Simulation summary

With HSE06@PBE, we obtain for Ge2HfN4 (space group Pm, monoclinic) ((010) in-plane biaxial strain of +3%) a computed Eg of 2.44 eV.
Calculations on Ni8Ge3Si5 (space group Pm, monoclinic) with PBEsol yield a unit-cell parameter a of 5.222 Å, a lattice constant b of 3.356 Å, a unit cell dimension c of 11.22 Å, a crystallographic density Dx of 6.989 g/cm3, an average distance from each atom to its closest neighbor of 2.285 Å and a lattice angle β of the conventional cell of 90.07 deg.
Calculations on InGaS2 (space group P-6m2) (on the lattice of InGaSe2) with PBE+D3(BJ) (remark: without LO-TO splitting) yield a highest-frequency Γ mode without LO–TO splitting of 299 cm-1.
With r2SCAN, we obtain for As4SeS (space group Pc, monoclinic) (under 1 GPa pressure) a density of states within about 0.4 eV of the Fermi energy of 0.298 states/eV per atom.
Calculations on GeTi5C5Sn (space group Cm, monoclinic) with MACE-MPA-0 (machine-learned potential) yield a frequency of the lowest Γ-point optical mode (negative values denote imaginary frequencies) of 113.4 cm-1.
With r2SCAN+rVV10, we obtain for NbCo2Ru (space group P4/mmm, tetragonal) an average volume per atom of 12.7 Å3/atom.
Calculations on wurtzite ZnS (space group P63mc) (-3.6% uniaxial strain along [11-20]) with PBEsol yield a mean transverse normal strain of 1.049 %.
With PET-OMAD-S (machine-learned potential), we obtain for MgCu2S2 (space group P-4m2, tetragonal) an E_form of -0.59 eV/atom.
Calculations on Fe2Co2PdNi (space group P4/mmm) with TPSS yield a density of states within about 0.2 eV of the Fermi energy of 0.834 states/eV per atom, a spin polarisation near the Fermi level of -66.68 % and a maximum spin magnetic moment on a single atom of 2.780 Bohr magnetons.
Calculations on Sn6S (space group P-31c, trigonal) ((0001) in-plane biaxial strain of -0.5%) with rev-vdW-DF2 (remark: doubtful) yield a strain energy of 0.351 meV per atom.
Calculations on PdSe (space group P42/mmc, tetragonal) with LDA yield a density of states within about 0.2 eV of the Fermi energy of 0.318 states/eV per atom and a mean magnitude of the group velocity on the Fermi surface of 2.609 10⁵ m/s.
With GW (G0W0 from PBE), we obtain for tetragonal SrC2 (space group I4/mmm, tetragonal) a computed smallest valence-to-conduction band gap at the same k-point of 4.470 eV.
Calculations on InGa2AlSb4 (space group Pmm2, orthorhombic) ((001) in-plane biaxial strain of -0.8%) with PET-OMAD-S (machine-learned potential) yield a strain energy of 0.805 meV per atom and a direction-averaged in-plane stress σip (positive for tension) of -0.533 GPa.
Calculations on WGeSiO6 (space group P2) with LDA yield a computed Eg of 0.32 eV.
In experiments on GeO2 (P42/mnm), the band gap is 4.68 eV (rutile). Calculations on rutile GeO2 (space group P42/mnm) (started as Pnnm) with GW (G0W0 from PBE) yield a computed smallest valence-to-conduction band gap at the same k-point of 3.297 eV.
With PBEsol, we obtain for a 2D form of TaWS4 (biaxially strained in plane by -3%) a work function of 5.82 eV.
With PBEsol, we obtain for a 2D form of TiOBr a work function of 4.81 eV.
With PBEsol, we obtain for AgAl (space group Fd-3m, cubic) a density of states within about 0.2 eV of the Fermi energy of 0.456 states/eV per atom and a mean magnitude of the group velocity on the Fermi surface of 8.787 10⁵ m/s.
Calculations on VReS2Te2 (space group P-6m2) (+1.5% biaxial strain in the (0001) plane) with LDA yield a density of states within about 0.2 eV of the Fermi energy of 0.602 states/eV per atom.
Calculations on Mg2CdZnO4 (space group P4mm) with SevenNet-l3i5 (machine-learned potential) yield an average volume per atom of 11.1 Å3/atom.
With GW (G0W0 from PBE), we obtain for YAlO3 (space group I4/mcm) a computed smallest valence-to-conduction band gap at the same k-point of 5.533 eV.
Experimentally, WS2 (C7, P63/mmc) has a formation enthalpy of -259.4 kJ/mol (298.15 K). With PET-MAD-S 1.6 (machine-learned potential), we obtain for WS2 (space group R-3m, rhombohedral) (remark: doubtful: it includes the strain energy of another functional's geometry) an E_form of -0.66 eV/atom.
As measured, unstrained MgSiO3 (enstatite, Pbca) has a band gap of 8.8 eV (300 K, normal-incidence specular reflectance). Calculations on clinoenstatite (MgSiO3) ((010) in-plane biaxial strain of +0.8%) with HSEsol yield a computed Eg of 6.55 eV.
With PBE+D3(BJ), we obtain for In4Se3S (space group P3m1, trigonal) a bulk modulus B of 27 GPa.
Calculations on Sn5Ge4Si (space group R3m) with SevenNet-l3i5 (machine-learned potential) yield a bulk modulus B of 49 GPa.
Calculations on a 2D form of ZrTiSn2S8 with LDA (remark: doubtful: the gap is so narrow that the bands may be crossed or inverted) yield a computed smallest valence-to-conduction band gap at the same k-point of 0.046 eV.
With r2SCAN, we obtain for CaRuO3 (space group Pm-3m, cubic) (at the lattice parameters of SrRuO3) a DOS at the Fermi level of 0.228 states/eV per atom, a spin polarisation near the Fermi level of -65.85 % and a maximum spin magnetic moment on a single atom of 1.186 Bohr magnetons.
Calculations on Ba3ZrHf2O9 (space group P4/mmm, tetragonal) with r2SCAN yield a crystallographic density Dx of 7.623 g/cm3, an average distance from each atom to its closest neighbor of 2.256 Å, a unit-cell parameter a of 4.177 Å, a unit cell dimension c of 12.54 Å and an average of the 6 shortest interatomic distances from the Hf site of 2.085 Å.
With PW91, we obtain for rocksalt TaC (space group Fm-3m, cubic) (under 3 GPa pressure) a computed Eg of 0.00 eV.
With PBEsol, we obtain for Sr2CuTl2O6 (space group Cmce, orthorhombic) a density of states within about 0.4 eV of the Fermi energy of 0.140 states/eV per atom.
Calculations on SiO2 (space group P6222) (+3% biaxial strain in the (0001) plane) with optB88-vdW (remark: doubtful) yield a hole eff. mass (directional harmonic avg.) of 2.529 m₀.
Calculations on In2GaAlAs4 (space group Pm) with r2SCANh yield a computed Eg of 0.83 eV.